r2SCAN+rVV10 run on PH4I in P4/nmm finished: mean Bader charge (P) = 2.54 e, mean Bader charge (H) = -0.47 e, mean Bader charge (I) = -0.64 e